Computed values

At the PBE level, CuGaSi2O6 in C2/c (remark: doubtful) shows a reciprocal of the direction-averaged inverse hole effective mass of 5.511 m_e.